First-principles data

crystal & system & theory & remark & result \\
\hline
HF attack on a Si(OH)3-Ge(GeH3)3 cluster representing SiGe with Si–Ge bond rupture in aqueous medium & 3 further explicit waters, etchant at 1 mol/L, associative path & ωB97M-V/SMD//B3LYP-D4 & this method missed its lab check & ΔE_elec of the reactant complex vs. separated reactants -47.9 kJ/mol; electronic energy of the first transition structure (Si–F formation accompanied by 2 H transfers) measured from the reactants at infinite separation -15.1 kJ/mol; electronic energy of the first intermediate (adduct) relative to the separated reactants -27.5 kJ/mol; electronic energy of TS2 (Si-Ge bond cleavage) relative to the separated reactants -19.7 kJ/mol; electronic energy change from the isolated reactants to the second intermediate (bond cleaved, center bearing a new group) -41.6 kJ/mol; ΔEel of the H-transfer transition state TS3 vs. separated reactants -26.4 kJ/mol \\
In-Ga-Zn oxide (amorphous, 4:1:1 metal atomic ratio) & In atom (bonded to 6 O; 3.54 Å from the defect) at an O vacancy holding one H (charge +1; as H on metal; the missing O was bonded to 2 In and 1 Ga; nearest metals Ga at 1.7 Å, In at 2.4 Å, In at 2.6 Å, In at 3.3 Å and In at 3.6 Å) & DFT (r2SCAN) & not checked against measurements; a learned potential made the glass; without the cell's charged background, about 0.2 eV higher per unit of positive charge; with the core hole its sign may differ & initial-state chemical shift of the In 1s binding energy from its mean in the defect-free film -0.13 eV; initial-state In 1s core-level binding energy shift relative to the same atom in the defect-free structure -0.10 eV \\